Calculated properties

Crystal; Space group; Method; Remark; Highest-frequency Γ mode without LO–TO splitting [cm^-1]
CaAuNiP2; I-4m2, No. 119; BLYP; without LO-TO splitting; 354